First-principles data

p(2×2) asymmetric-dimer structure of clean Si(100), reaction BCl3 → BCl2* + Cl*, supercell area 1.18 nm², p_gas = 10 Pa by transition-state theory on rev-vdW-DF2//r²SCAN+rVV10 (remark: this method missed its lab check on sticking probabilities; no saddle was found; the product can fall back, so it assumes a further step that takes 1 s) → common logarithm of the net per-site reaction rate in s⁻¹ at 150 °C, competition from other reactions ignored 4.4, common logarithm of the net per-site reaction rate in s⁻¹ at 250 °C, competition from other reactions ignored 4.3, common logarithm of the net per-site reaction rate in s⁻¹ at 350 °C, competition from other reactions ignored 4.2, common logarithm of the net per-site reaction rate in s⁻¹ at 450 °C, competition from other reactions ignored 2.4
bare W(110), reaction SiH(NMe2)3 → Si(NMe2)3* + H* (SiH(NMe2)3 = tris(dimethylamino)silane), 1.13 nm² cell, gas at 10 Pa by transition-state theory on rev-vdW-DF2//r²SCAN+rVV10 (remark: this method missed its lab check on sticking probabilities; an upper limit; no saddle was found) → common logarithm of the net per-site reaction rate in s⁻¹ at 150 °C, competition from other reactions ignored 4.3, common logarithm of the net per-site reaction rate in s⁻¹ at 250 °C, competition from other reactions ignored 4.3, common logarithm of the net per-site reaction rate in s⁻¹ at 350 °C, competition from other reactions ignored 4.2, common logarithm of the net per-site reaction rate in s⁻¹ at 450 °C, competition from other reactions ignored 4.2
Co(0001) slab carrying a complete H adlayer in the fcc hollows, reaction aniline → C6H6N* + H* (by C-H scission), supercell area 0.84 nm², p_gas = 10 Pa by transition-state theory on rev-vdW-DF2//r²SCAN+rVV10 (remark: this method missed its lab check on sticking probabilities; assumes that the H is carried off; with estimated vibrations) → common logarithm of the net per-site reaction rate in s⁻¹ at 150 °C, competition from other reactions ignored -20.5, common logarithm of the net per-site reaction rate in s⁻¹ at 250 °C, competition from other reactions ignored -16.8, common logarithm of the net per-site reaction rate in s⁻¹ at 350 °C, competition from other reactions ignored -14.2, common logarithm of the net per-site reaction rate in s⁻¹ at 450 °C, competition from other reactions ignored -12.3
NH2/NH-terminated amorphous Si3N4 (4.3 NH2/nm², 4.3 NH/nm²), reaction N-[C2H6ClSi]* + MoO2Cl2 → N-MoOCl2(O[C2H6ClSi])* at a full inhibitor layer of dichlorodimethylsilane (bound by SiMe2Cl2 + H* → SiC2H6Cl* + HCl; 2.6 per nm²), less one molecule per cell,, supercell area 1.16 nm², p_gas = 10 Pa by transition-state theory on rev-vdW-DF2//r²SCAN+rVV10 (remark: not checked against measurements; its edge-sharing tetrahedra may be unusually reactive; one patch of a glass that a learned potential made; the slab has a lower form; with estimated vibrations) → common logarithm of the net per-site reaction rate in s⁻¹ at 250 °C, competition from other reactions ignored -15.5, common logarithm of the net per-site reaction rate in s⁻¹ at 400 °C, competition from other reactions ignored -12.1, common logarithm of the net per-site reaction rate in s⁻¹ at 550 °C, competition from other reactions ignored -10.5
clean platinum (111) surface, reaction Hf(NMe2)4 → C8H23HfN4* + H* (by C-H scission; Hf(NMe2)4 = tetrakis(dimethylamido)hafnium) at a full inhibitor layer of butanethiol (bound by BuSH → C4H9S* + ½ H2; 5.4 per nm²), less one molecule per cell,, supercell area 1.67 nm², p_gas = 10 Pa by transition-state theory on optB88-vdW//r²SCAN+rVV10 (remark: not checked against measurements; a product has no bond to the surface, and might desorb; an unconfirmed saddle; assumes that the H is carried off; with estimated vibrations) → common logarithm of the net per-site reaction rate in s⁻¹ at 150 °C, competition from other reactions ignored -14.6, common logarithm of the net per-site reaction rate in s⁻¹ at 250 °C, competition from other reactions ignored -13.0, common logarithm of the net per-site reaction rate in s⁻¹ at 350 °C, competition from other reactions ignored -11.9
clean copper (111) surface, reaction C2H5S* → C2H5* + S* at a full inhibitor layer of ethanethiol (bound by EtSH → C2H5S* + ½ H2; 6.1 per nm²), simulation cell cross-section 1.48 nm² by transition-state theory on rev-vdW-DF2//r²SCAN+rVV10 (remark: r2SCAN+rVV10 missed its lab check on layers' densities and losses; a higher saddle may lie on the way; a surface atom is also pulled from its site; the product can fall back, so it assumes a further step that takes 1 s; the products may lie far above their lowest places) → common logarithm of the net per-site reaction rate in s⁻¹ at 150 °C, competition from other reactions ignored -6.9, common logarithm of the net per-site reaction rate in s⁻¹ at 250 °C, competition from other reactions ignored -5.6, common logarithm of the net per-site reaction rate in s⁻¹ at 350 °C, competition from other reactions ignored -4.7, common logarithm of the net per-site reaction rate in s⁻¹ at 450 °C, competition from other reactions ignored -4.0
SiOCH model surface of methylated a-SiO2 (2.8 Si-CH3/nm², 1.4 OH/nm²), reaction O-H* + SiCl4 → O-SiCl3* + HCl, supercell area 1.45 nm², p_gas = 10 Pa by transition-state theory on rev-vdW-DF2//r²SCAN+rVV10 (remark: this method missed its lab check on sticking probabilities; one patch of a glass that a learned potential made; the slab may have a lower form) → common logarithm of the net per-site reaction rate in s⁻¹ at 150 °C, competition from other reactions ignored -7.5, common logarithm of the net per-site reaction rate in s⁻¹ at 250 °C, competition from other reactions ignored -6.2, common logarithm of the net per-site reaction rate in s⁻¹ at 350 °C, competition from other reactions ignored -5.2, common logarithm of the net per-site reaction rate in s⁻¹ at 450 °C, competition from other reactions ignored -4.5
amorphous TiO2 with 4.1 OH per nm², reaction [C5H7O2]* + Hf(NMe2)4 → NMe2* + [C5H7O2]Hf(NMe2)3* (Hf(NMe2)4 = tetrakis(dimethylamido)hafnium) at a full inhibitor layer of acetylacetone (enol) (bound by Hacac + OH* → C5H7O2* + H2O; 2.0 per nm²), less one molecule per cell,, 1.46 nm² cell, gas at 10 Pa by transition-state theory on r²SCAN+rVV10 (remark: not checked against measurements; from a constrained structure, not a true saddle; one patch of a glass that a learned potential made; the product can fall back, so it assumes a further step that takes 1 s; with estimated vibrations) → common logarithm of the net per-site reaction rate in s⁻¹ at 150 °C, competition from other reactions ignored -5.3, common logarithm of the net per-site reaction rate in s⁻¹ at 250 °C, competition from other reactions ignored -7.6, common logarithm of the net per-site reaction rate in s⁻¹ at 350 °C, competition from other reactions ignored -9.6